At the r2SCAN level, BeCd$_3$Se$_4$ (#121) shows a hole mass (harmonic mean over directions) of 0.305 m_e.

According to HISS+SOC, W$_3$TiN$_4$ (#6) has a density of states within about 0.2 eV of the Fermi level of 0.066 states/eV per atom.